Computed values

the gas-phase dissociative electron attachment e⁻ + WF3Cl2 → WF3Cl + Cl⁻ was studied in PBE0-D3(BJ)//ωB97X-D3(BJ) (remark: not checked against measurements; a ground state's spin is unsure), where its thermochemical threshold energy at 0 K equals 0.02 eV. Within DFT (PBEsol), m-Hf0.5Zr0.5O2 (space group P21/c) with substitutional La at 12.5% and Ge at 6.25% of cation sites plus charge-compensating vacancies at 3.12% of O sites (relaxed lattice parameters and positions (zero stress), one Hf13Zr13La4Ge2O62 SQS, no configurational averaging) (remark: not checked against measurements) is found to have an energy relative to the polar Pca21 phase of 1.2 meV per formula unit.